DFT results

monoclinic NaNpGeO$_{5}$ (C2/c, #15) by DFT-r2SCAN → ΔH$_{f}$ -2.52 eV atom⁻¹